DFT results

r2SCAN gives Cr2TiTe2Se2 (Cm) (1 + 1 superlattice) a Te–neighbour distance averaged over the 4 closest atoms of 2.767 Å and a Se–neighbour distance averaged over the 4 closest atoms of 2.621 Å.